First-principles data

methyl-terminated amorphous SiO2 with residual OH (2.8 Si-CH3 and 1.4 OH per nm²), a model of SiOCH, reaction O-H* + TiCl4 → O-TiCl3* + HCl, 1.45 nm² supercell | HSE06-D3(BJ)//r2SCAN+rVV10 (remark: r2SCAN+rVV10 missed its lab check on barriers; one patch of a glass that a learned potential made; the slab may have a lower form) | E_TS − E_IS, with the adsorbed state as initial state (IS): 0.60 eV | apparent barrier (transition state vs. separated reactants): -0.10 eV
β-Si3N4(0001) surface with 6.0 NH2 groups and 6.0 NH groups per nm², etch step (*N)2(*NH)SiBr + HF(g) → (*N)2SiBrF···*NH2 (HF adding across the Si-N back bond (to *NH)), 1.50 nm² surface cell | HSE06-D3(BJ)//r2SCAN+rVV10 with a CCSD(T) cluster correction (remark: r2SCAN+rVV10 missed its lab check on barriers; a higher saddle may lie on the way) | E(TS) − E(adsorbed reactants): 1.67 eV | E(TS) − E(separated reactants): 1.07 eV
mono-H-terminated Si(111), one H per top-layer Si, etch step H(g) → H (on the site's own Si), with the surface's Si-Si (the named bond) parted, which frees SiH2(OH)2 (the first reaction of H• near the Si-Si back bond of (*Si)SiH(OH)2), 1.15 nm² surface cell | HSE06-D3(BJ)//r2SCAN+rVV10 with a CCSD(T) cluster correction (remark: this method missed its lab check on barriers; another bond may react more easily; semilocal DFT tends to lower or remove radicals' barriers) | forward activation barrier starting from the adsorbed reactant: 0.24 eV | energy of the transition state relative to the isolated reactants: 0.35 eV | effective barrier, defined as the largest rise from any state to a later state: 0.35 eV
otherwise H-saturated Si(001)(2×1) containing rebonded SB steps, reaction Ge2H6(g) → GeH3* + GeH3* (dissociative adsorption; GeH3 goes to the Ge atom and GeH3 to the Si atom) at two neighbouring rebonded atoms at a step's foot (bare Si and bare Ge), 4.73 nm² surface cell | r2SCAN+rVV10 (remark: this method missed its lab check on barriers) | surface reaction barrier from the adsorbed reactant, E_act: 0.56 eV | apparent activation energy (TS relative to the separated reactants): -0.05 eV
AlOF (amorphous), ligand transfer F* + Si(CH3)4 → CH3* + SiF(CH3)3, which hands CH3 to a top Al atom (originally bonded to 4 F and 2 O), 1.39 nm² surface cell | ωB97M-V//r2SCAN+rVV10 (remark: r2SCAN+rVV10 missed its lab check on barriers; one site of one small amorphous model; the starting site has a lower form) | forward activation barrier starting from the adsorbed reactant: 1.98 eV | energy of the transition state relative to the isolated reactants: 1.36 eV | reverse barrier from the adsorbed products: 1.05 eV | overall activation barrier including product desorption (maximum energy increase from any state to a subsequent one): 1.98 eV
non-crystalline Al2O3 with 7.2 surface OH groups per square nanometer, reaction O-H* + GaMe3 → O-GaMe2* + CH4 (GaMe3 = trimethylgallium), 1.11 nm² supercell | r2SCAN+rVV10 (remark: this method missed its lab check on barriers; includes a surface proton's move; one patch of a glass that a learned potential made; the slab has a lower form) | E_TS − E_IS, with the adsorbed state as initial state (IS): 0.45 eV
bare (111) face of copper, reaction BuNH2 → C4H10N* + H* (by C-H scission; BuNH2 = butylamine), 0.88 nm² supercell | rev-vdW-DF2//r2SCAN+rVV10 (remark: r2SCAN+rVV10 missed its lab check on barriers) | E_TS − E_IS, with the adsorbed state as initial state (IS): 1.23 eV | apparent barrier (transition state vs. separated reactants): 0.23 eV
H-covered Si0.75Ge0.25(001)-2×1, coherently strained to Si (−1.0% in-plane strain), reaction PH3(g) + H* → PH2* + H2(g) (exchange with a surface group; the two bonds swap partners) at a surface Si atom, 2.36 nm² surface cell | ωB97M-V//r2SCAN+rVV10 with a CCSD(T) cluster correction (remark: not checked against measurements; one random arrangement of the alloy) | surface reaction barrier from the adsorbed reactant, E_act: 2.53 eV | apparent activation energy (TS relative to the separated reactants): 2.26 eV | reverse barrier from the adsorbed products: 2.54 eV | effective energy barrier including the desorption step (largest climb from any state to any later state): 2.53 eV